Computed values

## hydroxylated m-HfO2(-111) with terminal and bridging OH coverages of 2.3 and 2.3 nm⁻², surface Hf atom (bonded to 6 O, and to N of the adsorbate; 1.8 Å below the adsorbate-free surface's top heavy atom) beside the adsorbed product of the step O-H* + O-Sn(NMe2)3* → (O)2Sn(NMe2)2* + HNMe2 (earlier: Sn(NMe2)4 binds at O-H and loses NMe2 as HNMe2), adsorbed at a surface density of 0.76 × 10¹⁴ per cm²
r2SCAN+rVV10 results
remark: the product may have lower forms
length of the shortest hafnium–oxygen bond: 2.07 angstrom
distance from Hf to its farthest bonded O neighbor: 2.26 angstrom
r(Hf_surf–N_ads): 2.43 angstrom

## α-cristobalite SiO2(101) surface with 4.9 single silanol groups per nm², band of the O-H stretch of hydrogen-bonded OH bonded to Si (one mode per cell) at the reacting site before the step Hf-O-H* + Zr(NMe2)4 → Hf-O-Zr(NMe2)3* + HNMe2 (earlier: HfCl4 binds at O-H and loses Cl as HCl, then H2O replaces the grafted group's Cl with OH, releasing HCl (three times)), supercell cross-section 1.6 nm²
rev-vdW-DF2 results
remark: such values missed their lab check in r2SCAN+rVV10
harm. freq.: 3229 1/cm